First-principles data

According to rev-vdW-DF2, an ordered monolayer of the thiol C11H24OS (R-SH → RS* + ½ H2, R = 11-hydroxyundecyl) on bare (111)-oriented silver surface (remark: this kind of calculation missed its lab check; without the metal adatoms that real thiolates bind) has a packing density with the lowest energy per molecule among 3.97, 4.63 and 5.56 of 4.63 molecules/nm².